First-principles data

compound; space group; case; method; result
trigonal HfSn3SSe7; P3m1; (0001)-plane biaxial strain: +1.2%; rVV10; "ΔE vs. the undeformed cell 2.548 meV atom⁻¹; half-trace of the in-plane stress tensor (compression negative) 1.265 GPa"
rhombohedral SnPb4Se2Te3; R3m; -; DFT-PBEsol; E_f -0.42 eV/atom